DFT results

DFT-r2SCAN gives a single N-for-O substitution in amorphous-phase InGaZnO4 (mean over sites, Fermi level at the conduction band minimum, against ½N2 and ½O2) (remark: a learned potential made the glass; not checked against measurements, and a related check on crystals missed) an E_form, charge state +1 of 5.59 eV and an E_form, charge state -1 of 4.11 eV. RPBE//rev-vdW-DF2 gives the dissociation step *CHNCH2CH2N → *NCH2CH2N + *CH on the (110) facet of NiAl terminated by both Al and Ni (remark: not checked against measurements) an energy change of the surface reaction, each species adsorbed on its own of -0.17 eV. DFT (LDA) predicts that wurtzite-structure GaN containing 4.17 at.% lithium and 8.33 at.% titanium relative to total cations (unstressed, disorder represented by a single Ga42Ti4Li2N48 quasirandom cell) (remark: not checked against measurements) has a kt² of 2.0 %. r2SCAN+rVV10 predicts that zinc blende AlN with Cr on 41.7% of the cation sites (stress-free, one quasi-random Al28Cr20N48 cell) (remark: not checked against measurements; an electronic state is unsure) has a cell parameter a of 4.410 Å. r2SCAN+rVV10 predicts that an isolated Rh adatom on F-covered Si(111) (F bound 1:1 to the top-layer Si atoms) (remark: may depend on the cell and k-mesh; an idealized termination) has a d_min(adatom–Si) at the saddle point of the lowest-energy hopping path of 2.17 Å, a height h at the TS of the most favorable hop, above the top atom of the clean surface of -0.39 Å, a Bader charge in the transition state (TS) of the easiest hop of -0.92 e and an adatom spin moment magnitude (Hirshfeld) at the lowest-barrier hopping saddle point of 0.20 μB. transition-state theory on CCSD(T)//PBE0-D3(BJ) predicts that the gas-phase reaction HfCl3(NiPr2) → HfCl3(NHiPr) + propene (remark: not checked against measurements) has a log10 of the HPL rate constant k∞ in s⁻¹ at 200 °C of -17.4, a log10 of the HPL rate constant k∞ in s⁻¹ at 300 °C of -11.9 and a log10 of the HPL rate constant k∞ in s⁻¹ at 400 °C of -8.0. transition-state theory on optB88-vdW//r2SCAN+rVV10 gives the reaction HfI4 → HfI3* + I* at a full inhibitor layer of ethanol (bound by EtOH → C2H5O* + ½ H2; 5.7 per nm²) on bare (0001) face of ruthenium (10 Pa gas pressure, 1.57 nm² cell) (remark: not checked against measurements; from a constrained structure, not a true saddle; includes a rearrangement of the surface; other bonds change too; the inhibitors move aside, over an unknown barrier; the top may be a constrained point on the way into the layer; with estimated vibrations) an Ea(from adsorbed state, 250 °C) in the Arrhenius rate law of 1.28 eV, a log10 k_fwd (k_fwd in s⁻¹, adsorbed reactant) at 250 °C of 1.0 and a log10 of the reaction probability per surface collision at 250 °C of -11.0. r2SCAN+rVV10 predicts that the reaction O-Hf(OMe)3* + H2O → O-Hf(OH)(OMe)2* + MeOH (co-reactant's ligand exchange; following O-H* + Hf(OMe)4 → O-Hf(OMe)3* + MeOH; the grafted Hf is bonded to one O and one OH of the surface) on low-cristobalite SiO2(101) with 4.9 single silanol groups per square nanometre (1.63 nm² surface cell) has a d(H–O) at the TS (bond formed) of 1.23 Å, a d(Hf–O) at the TS (bond formed) of 2.22 Å, a d(O–H) at the TS (bond cleaved) of 1.20 Å, a d(Hf–O) at the TS (bond cleaved) of 2.24 Å and a νi(TS), lower bound of 693 cm^-1. RPBE//rev-vdW-DF2 predicts that the reaction H2* → 2 H* on Si-terminated HfSi(210) (axes b < c < a) has an Ea from the adsorbed reactant of 0.65 eV and a TS energy vs. gas-phase reactant of 0.47 eV. r2SCAN+rVV10 gives the reaction [C2H3O2]* + MoOF4 → F* + [C2H3O2]MoOF3 at a full inhibitor layer of acetic acid (bound by AcOH + NH2* → C2H3O2* + NH3; 4.3 per nm²) on NH2/NH-terminated amorphous Si3N4 (4.3 NH2/nm², 4.3 NH/nm²) (1.16 nm² supercell) (remark: an unconfirmed saddle; one patch of a glass that a learned potential made; the slab has a lower form) a reacting Mo-O distance at the transition state of 2.04 Å, a reacting F-Si distance at the transition state of 1.74 Å, a reacting Mo-F distance at the transition state of 2.89 Å and a reacting O-Si distance at the transition state of 3.10 Å. transition-state theory with Eckart tunneling on ωB97M-V//ωB97X-D3(BJ) gives the gas-phase addition MoO2(acac)2 + H2 → MoH(O)(acac)2(OH) (acac: acetylacetonate) (remark: not checked against measurements; may be far slower at low pressure) a log10 of the per-collision reaction probability at 100 °C in the high-pressure limit of -33.2, a log10 of the per-collision reaction probability at 200 °C in the high-pressure limit of -27.3, a log10 of the per-collision reaction probability at 300 °C in the high-pressure limit of -23.3 and a log10 of the per-collision reaction probability at 400 °C in the high-pressure limit of -20.5. DFT-HSE06 predicts that C on O's site in monoclinic HfO2 [P21/c] (charge -1, spin 1/2, on the O site with 4 Hf at a mean 2.20 Å, about C1 symmetry, nucleus: O with 3 Hf at 2.04 to 2.15 Å, 2.91 Å from the atom with the most spin) (remark: this charge is never the stable one) has an isotropic ¹⁷O hyperfine constant A_iso of -8.53 MHz, a uniaxial hyperfine constant b of the oxygen-17 nucleus (A∥ = a + 2b) of -4.13 MHz, a ¹⁷O quadrupolar coupling constant CQ of -0.76 MHz, a quadrupole asymmetry parameter of 0.71, a ∫(ρ↑ − ρ↓) dV over the atom's Voronoi cell of 0.027 electrons and an atomic s spin population ρs (PAW sphere) of 0.001 electrons. r2SCAN ΔSCF on r2SCAN+rVV10 geometries gives a surface Co atom (bonded to 9 Co, and to Cl of the adsorbate; 0.1 Å above the adsorbate-free surface's top heavy atom; one of 4 alike) beside intact adsorbed HfCl4 on bare Co(0001) (coverage 1.19 per nm²) (remark: its lab check passed, but had no case like this; its calibration, in a metal, may not carry over; about the mean of a spin-split line) a Co 2p3/2 core-level binding energy relative to EF (calibrated against one experimental peak) of 778.24 eV. transition-state theory on rev-vdW-DF2//r2SCAN+rVV10 gives the reaction [C2H3O2]* + AlMe3 → Me* + [C2H3O2]AlMe2* (AlMe3 = trimethylaluminium) at a full inhibitor layer of acetic acid (bound by AcOH + OH* → C2H3O2* + H2O; 5.4 per nm²), less one molecule per cell, on amorphous Al2O3 with 7.2 OH per nm² (1.11 nm² cell, gas at 10 Pa) (remark: not checked against measurements; one patch of a glass that a learned potential made; the reference layer relaxed to a lower form; the slab has a lower form; with estimated vibrations) a log10 k_fwd (k_fwd in s⁻¹, adsorbed reactant) at 250 °C of -4.7. PBEsol on HSE06 geometries gives the H interstitial in rutile titania (charge 0, spin 1/2, about C1 symmetry, nucleus: O with 3 Ti at 1.89 to 2.05 Å, 2.05 Å from the atom with the most spin) an isotropic ¹⁷O hyperfine constant A_iso of 2.07 MHz, a uniaxial hyperfine constant b of the oxygen-17 nucleus (A∥ = a + 2b) of -1.25 MHz and a ∫(ρ↑ − ρ↓) dV over the atom's Voronoi cell of 0.009 electrons. harmonic transition-state theory on optB88-vdW//rev-vdW-DF2 gives cleavage of hydrogen from surface-bound CHCHCH, with CHCHC and H both staying adsorbed, on RuAl(100) terminated by aluminum (remark: the same calculation in rev-vdW-DF2 missed its lab check on barriers) a lg(k_fwd/s⁻¹) at 200 °C of -3.0, a lg(k_fwd/s⁻¹) at 300 °C of -0.2, a lg(k_fwd/s⁻¹) at 400 °C of 1.8 and a log10 of the reverse reaction rate per site in s⁻¹ at unit coverages and 300 °C of 5.7. PBE0-D3(BJ)//ωB97X-D3(BJ) gives the gas-phase reaction e + Rh(CO)3(NO) → CO⁺ + Rh(CO)2(NO) + 2e (remark: not checked against measurements) a thermochemical threshold Eth(0 K) of 15.01 eV. DFT-HSE06 gives Ge on Sn's site in rutile SnO2 [P42/mnm] (neutral) a Ge self-force constant along the softest principal axis of 17.8 eV/Å², an on-site force constant of Ge along the intermediate principal axis of 19.5 eV/Å² and a Ge self-force constant along the stiffest principal axis of 28.4 eV/Å². transition-state theory on optB88-vdW//r2SCAN+rVV10 predicts that bis(ethylcyclopentadienyl)ruthenium adsorbed on a full inhibitor layer of CF3COOH (bound by CF3COOH → C2O2F3* + ½ H2; 6.1 per nm²), less one molecule per cell, on bare (111) face of copper (1.48 nm² supercell) (remark: not checked against measurements; the adsorbed precursor is ionized, so this holds only at about one per cell; with estimated vibrations) has an Ea(molecular desorption, 250 °C) in the Arrhenius rate law of 1.28 eV, a common logarithm of k_des in s⁻¹ for the molecularly adsorbed species leaving intact at 150 °C of 2.9, a common logarithm of k_des in s⁻¹ for the molecularly adsorbed species leaving intact at 250 °C of 5.9 and a common logarithm of k_des in s⁻¹ for the molecularly adsorbed species leaving intact at 350 °C of 7.9. a collision-limit estimate on CCSD(T)//PBE0-D3(BJ) predicts that the gas-phase reaction Hf(NMe2)3(dmp) → Hf(NMe2)3 + dmp (dmp: 3-dimethylaminopropyl) (remark: not checked against measurements) has a log10 of the upper-bound first-order rate constant (s⁻¹) in the high-pressure limit at 200 °C of -18.6, a log10 of the upper-bound first-order rate constant (s⁻¹) in the high-pressure limit at 300 °C of -11.6 and a log10 of the upper-bound first-order rate constant (s⁻¹) in the high-pressure limit at 400 °C of -6.7. ωB97M(2)//PBE0-D3(BJ) gives the gas-phase reaction PbEt4 → PbEt3 + Et a bond strength as the dissociation enthalpy at T = 298 K of 223.9 kJ mol⁻¹. optB86b-vdW predicts that a parallel bilayer of PtS2 on HfS2 midway between AbC AbC and AbC BcA stacking (sites lettered from the bottom, anions in capitals, strained to a common lattice) (remark: not checked against measurements) has a potential step (top vacuum minus bottom vacuum) of -35.1 mV. DFT-HSE06 predicts that monoclinic (P21/c) HfO2 with Lu on 12.5% of the cation sites and Ta on 12.5% of the cation sites (stress-free, one quasi-random Hf24Lu4Ta4O64 cell) has a direction-averaged clamped-strain static permittivity of 17.8, a lowest principal static dielectric constant at constant strain of 14.8, an intermediate principal static dielectric constant (strain-clamped) of 18.3 and a maximum principal value of the clamped static dielectric tensor (constant strain) of 20.3. r2SCAN+rVV10//rev-vdW-DF2 predicts that the reaction MoO2Cl2* → MoOCl2* + O* on Si-terminated Mo5Si3(110) (remark: the same calculation in rev-vdW-DF2 missed its lab check; the saddle has no imaginary mode on a rigid slab; the barrier may be too low, as DFT didn't follow the whole path; it probably has a faster way to split) has an Ea from the adsorbed reactant of 0.26 eV and a TS energy vs. gas-phase reactant of -2.76 eV. scalar-relativistic r2SCAN gives an isolated pair of neutral Ca and Os atoms (lowest electronic state found, relative to the separate atoms) (remark: not checked against measurements) an interatomic potential energy U(r) at r = 0.7 Å of 642.9 eV, an interatomic potential energy U(r) at r = 0.8 Å of 375.9 eV and an interatomic potential energy U(r) at r = 0.9 Å of 223.2 eV. transition-state theory on r2SCAN+rVV10 gives the reaction O-[C4H12NSi]* + MoCl5 → O-MoCl4* + [C4H12NSi]Cl at a full inhibitor layer of bis(dimethylamino)dimethylsilane (bound by SiMe2(NMe2)2 + H* → SiC4H12N* + C2H7N; 1.4 per nm²), less one molecule per cell, on Cu2O(100) with 5.6×10¹⁴ cm⁻² bridging OH (copper native oxide model) (10 Pa gas pressure, 1.43 nm² cell) (remark: not checked against measurements; with estimated vibrations) a log10 of the net rate per site in s⁻¹ at 250 °C, ignoring competing reactions of -12.3, a log10 of the net rate per site in s⁻¹ at 400 °C, ignoring competing reactions of -6.6 and a log10 of the net rate per site in s⁻¹ at 550 °C, ignoring competing reactions of -2.9. HSE06 on r2SCAN+rVV10 geometries predicts that perovskite SrHfO3 with 1 Y for Hf and 1 Ta for Hf in 8 formula units (lowest arrangement found, stress-free, space group P-1) (remark: not checked against measurements) has a calculated VBM–CBM gap of 4.92 eV. HISS predicts that N on O's site in amorphous In-Ga-Zn oxide (In:Ga:Zn = 1:4:1) (at an O site originally bonded to Ga at 1.83 Å, Ga at 1.92 Å, Ga at 2.15 Å) (remark: a learned potential made the glass; not checked against measurements, and a related check on crystals missed; a single hole may be bound too weakly; one site in one model) has a (0/-) thermodynamic transition level below the conduction band edge of 1.55 eV and a (0/-) thermodynamic transition level above the valence band edge of 2.39 eV. DD-r2SCAN predicts that a substitutional Mn impurity at the Hf site in monoclinic hafnium zirconate (HfZrO4) [Pc, no. 7] (μ_tot(q = +1) = 2 μB, μ_tot(q = 0) = 3 μB) (remark: the spin is unsure; may be a broken-symmetry spin state; such values missed their lab check) has an Eem^vert (e⁻ capture, initial q = +1) of 3.83 eV and a vertical optical transition energy for electron ionization at q = 0 of 6.22 eV. r2SCAN+rVV10 predicts that one Hf atom on free-standing monolayer h-BN with a six-atom hole (one ring) whose 6 rim atoms each carry one H (at the transition state for passing through) has a minimum Hf–B distance of 2.41 Å and an E_def(sheet) of 2.89 eV. r2SCAN + a Boltzmann size-effect model predicts that Ti2PbC MAX phase (J ⟂ [-12-10] within the (10-10) surface plane, single crystal, Fuchs-Sondheimer-type diffuse surfaces with p = 0) (remark: not checked against measurements; its bulk resistivity comes from a calculation that missed its lab check) has a resistivity of a 5 nm wide square wire at 295 K of 116 μΩ·cm, a resistivity of a 10 nm wide square wire at 295 K of 87.9 μΩ·cm and a resistivity of a 20 nm wide square wire at 295 K of 72.5 μΩ·cm. DFT (LDA) gives Hf0.5Zr0.5O2 (polar orthorhombic Pca2₁) doped with Sc on 6.25% of the cation sublattice and charge-balanced by vacancies on 1.56% of O sites ((111) film, biaxial strain ε = 0%, one quasi-random cation arrangement in a Hf15Zr15Sc2O63 cell) (remark: not checked against measurements) a cell parameter a of 5.183 Å, a cell length b of 4.993 Å and a c of 5.033 Å.